DFT results

Task: estimate the r2SCAN+D3(BJ) result for a neutral O interstitial in CaMo2O4 (space group Cmcm) (42-atom cell).
Answer: DOS within ~0.4 eV of EF 0.267 states/eV per atom

Q: What does DFT (LDA) give for a sheet of V2CdBr6 (space group C2/m, no. 12) (1-layer) (remark: not the ground state)?
A: The largest local magnetic moment (spin contribution) is 2.841 μ_B.

Q: What does PET-OMat-S (machine-learned potential) give for VPd5Au2 (space group I4/mmm)?
A: The bulk modulus B0 is 160 GPa.

Task: estimate the DFT-PBEsol result for Ag4Cu (space group Cmcm, no. 63).
Answer: DOS within ~0.2 eV of EF 0.263 states/eV per atom